{"formula": "RhBr3 (rhodium tribromide)", "sg": "C2/m", "xc": "hybrid DFT (HSE06)", "calculated band gap [eV]": 2.51}
{"formula": "Cs2Tl2SnBr6", "sg": "C2/m", "xc": "hybrid DFT (HSE06)", "calculated band gap [eV]": 3.24}
{"formula": "ScRuAl", "sg": "I4mm", "xc": "DFT (r2SCAN)", "calculated band gap [eV]": 0.00}
{"formula": "La2NiPt3As4", "sg": "P-4m2", "xc": "hybrid DFT (HSE06)", "calculated band gap [eV]": 0.00}
{"formula": "ordered NiAs0.5P0.5", "sg": "P21/c", "xc": "hybrid DFT (HSE06)", "calculated band gap [eV]": 0.00}
{"formula": "PtTiO4", "sg": "I41md", "xc": "hybrid DFT (HSE06)", "calculated band gap [eV]": 2.33}
{"formula": "NaLi2CeSb2", "sg": "P-3m1", "xc": "DFT (r2SCAN)", "calculated band gap [eV]": 0.77}
{"formula": "CsNaThO3", "sg": "P21/m", "xc": "hybrid DFT (HSE06)", "calculated band gap [eV]": 4.30}
{"formula": "C9H13Ga", "sg": "P-1", "xc": "r²SCAN+rVV10", "calculated band gap [eV]": 3.73}
{"formula": "Mn2O(PO4)2", "sg": "Pnma", "xc": "hybrid DFT (HSE06)", "calculated band gap [eV]": 2.03}
{"formula": "CaZr(AsO4)2", "sg": "C2/m", "xc": "DFT (r2SCAN)", "calculated band gap [eV]": 3.73}
{"formula": "K2BaUTe4", "sg": "P2/m", "xc": "hybrid DFT (HSE06)", "calculated band gap [eV]": 1.63}
{"formula": "RbSrTaS4", "sg": "P21/m", "xc": "hybrid DFT (HSE06)", "calculated band gap [eV]": 3.46}
{"formula": "Eu(CO3)F", "sg": "C2", "xc": "hybrid DFT (HSE06)", "calculated band gap [eV]": 2.25}
{"formula": "LiPuBe2H8", "sg": "P-3", "xc": "hybrid DFT (HSE06)", "calculated band gap [eV]": 1.62}
{"formula": "BaZrSe2S", "sg": "P4/mmm", "xc": "r²SCAN+rVV10", "calculated band gap [eV]": 0.49}
{"formula": "LiAu3TiTe4", "sg": "P-43m", "xc": "hybrid DFT (HSE06)", "calculated band gap [eV]": 1.52}
{"formula": "Cu2CoGeS4", "sg": "I-42m", "xc": "hybrid DFT (HSE06)", "calculated band gap [eV]": 1.89}
{"formula": "Cs2Li2BaBr6", "sg": "C2/m", "xc": "hybrid DFT (HSE06)", "calculated band gap [eV]": 5.48}
{"formula": "RbNa2ZrF8", "sg": "P2/m", "xc": "hybrid DFT (HSE06)", "calculated band gap [eV]": 4.53}
{"formula": "SrNi2(PO4)2", "sg": "R-3", "xc": "hybrid DFT (HSE06)", "calculated band gap [eV]": 5.62}
{"formula": "Li2VWO6", "sg": "P1", "xc": "r²SCAN+U", "calculated band gap [eV]": 1.34}
{"formula": "Ni2Pd", "sg": "Pnma", "xc": "hybrid DFT (HSE06)", "calculated band gap [eV]": 0.00}
{"formula": "Pd5SnTe", "sg": "P4/mmm", "xc": "hybrid DFT (HSE06)", "calculated band gap [eV]": 0.00}
{"formula": "Ra2ScOsO6", "sg": "Fm-3m", "xc": "hybrid DFT (HSE06)", "calculated band gap [eV]": 1.77}
{"formula": "Ta6Mo5Pd", "sg": "Immm", "xc": "DFT (r2SCAN)", "calculated band gap [eV]": 0.00}
{"formula": "BaPdSi4", "sg": "C2/m", "xc": "DFT (r2SCAN)", "calculated band gap [eV]": 0.00}
{"formula": "AcCrO4Cl", "sg": "C2/m", "xc": "hybrid DFT (HSE06)", "calculated band gap [eV]": 3.06}
{"formula": "Tl2CaThSe4", "sg": "P2/m", "xc": "hybrid DFT (HSE06)", "calculated band gap [eV]": 1.85}
{"formula": "K2AuOH", "sg": "P21/m", "xc": "DFT (r2SCAN)", "calculated band gap [eV]": 2.54}
{"formula": "SrIrSiO6", "sg": "P312", "xc": "hybrid DFT (HSE06)", "calculated band gap [eV]": 1.67}
{"formula": "CuNiCoO4", "sg": "Imma", "xc": "hybrid DFT (HSE06)", "calculated band gap [eV]": 0.72}